Ag8SF6 (space group R-3) was studied in r²SCAN, where its magnetization M equals 0.0 μB/atom.

Within r²SCAN, HfSn3O8 (space group P2/m) is found to have a magnetization M of 0.0 μB/atom.

LiMgTi4N6 (space group Pmmm) was studied in r²SCAN, where its magnetization M equals 0.0 μB/atom.

LaYO4 (space group Cm) was studied in r²SCAN, where its magnetization M equals 0.0 μB/atom.

Within r²SCAN+D4, RhAsSe (space group P213) is found to have a magnetization M of 0.0 μB/atom.

Ni3MgCa4H12 (space group Im-3m) was studied in r²SCAN, where its magnetization M equals 0.0 μB/atom.

KAs9O12F6 (space group Pmmm) was studied in HSE06, where its magnetization M equals 0.0 μB/atom.

Within r²SCAN+rVV10, Ba2PtIn2BiAs2 (space group P3m1) is found to have a magnetization M of 0.0 μB/atom.